First-principles data

SOGGA predicts that SrCaHf3O8 (Cm) (remark: doubtful: it includes the strain energy of another functional's geometry) has a Ca2Hf3O8–Sr2Hf3O8 mixing energy (C2/m endmembers as reference) of 4.154 meV per atom.